Simulation summary

Formula  Space group  System  Functional  Result
ordered Si0.5Ge0.5  P-6m2  ε_biax = +1.6% in the (10-10) plane  GGA-PBE  strain energy per atom 5.856 meV/atom; mean in-plane normal stress in the tension-positive convention 2.573 GPa
InGa2AlSb4  Pmm2  uniaxially strained by -0.5% along [100]  PET-OMAD-S (machine-learned potential)  strain energy per atom 0.162 meV/atom; uniaxial stress σ (positive in tension) -0.337 GPa
Ba3Ti2SnO9  Cmmm  -2% biaxial strain in the (001) plane  GGA-PBE  strain energy per atom 11.33 meV/atom; mean in-plane normal stress in the tension-positive convention -6.705 GPa
Ba4PdO6  R-3c  (10-10)-plane biaxial strain: +2.4%, cell clamped out of plane  MACE-MPA-0 (machine-learned potential)  strain energy per atom 9.191 meV/atom; mean in-plane normal stress in the tension-positive convention 3.043 GPa
GaAl3As3Sb  Cm  +4.5% shear deformation between [001] and [010]  GFN1-xTB (tight binding)  strain energy per atom 3.446 meV/atom; shear stress 1.175 GPa
InAl2N3  Cc  -1.5% biaxial strain in the (001) plane  SevenNet-l3i5 (machine-learned potential)  strain energy per atom 6.118 meV/atom; mean in-plane normal stress in the tension-positive convention -5.487 GPa
ordered Hf0.25Zr0.75O2  P-4m2  ε_biax = +1.5% in the (100) plane  AM05  strain energy per atom 4.114 meV/atom; mean in-plane normal stress in the tension-positive convention 3.782 GPa
CuPt-type In0.5Ga0.5As  -  ε_biax = -1.5% in the (0001) plane  GGA-PBE  strain energy per atom 4.653 meV/atom; mean in-plane normal stress in the tension-positive convention -1.857 GPa
β-tungsten diphosphide  -  uniaxially strained by -2% along [010]  PET-MAD-S 1.6 (machine-learned potential)  strain energy per atom 6.527 meV/atom; uniaxial stress σ (positive in tension) -7.085 GPa
Ti4AlGeC2  P-6m2  (0001)-plane biaxial strain: +2.4%, cell clamped out of plane  PET-OMat-S (machine-learned potential)  strain energy per atom 17.10 meV/atom; mean in-plane normal stress in the tension-positive convention 7.856 GPa
Hf4AgCu  C2/m  uniaxially strained by -2% along [001]  MACE-MPA-0 (machine-learned potential)  strain energy per atom 3.314 meV/atom; uniaxial stress σ (positive in tension) -2.682 GPa
Ti6AlSiC4  P-6m2  ε_biax = +1% in the (0001) plane  MACE-MPA-0 (machine-learned potential)  strain energy per atom 3.274 meV/atom; mean in-plane normal stress in the tension-positive convention 4.166 GPa